Calculated properties

Formula & Space group & Theory & ion-clamped dielectric constant & Lowest optical phonon frequency at Γ [cm^-1] & Maximum phonon frequency ω_max at Γ (with NAC) [cm^-1] & Mean polar phonon frequency [cm^-1] \\
\hline
HfOS & #198 & r2SCAN & 6.52 & 108 & 635 & 261 \\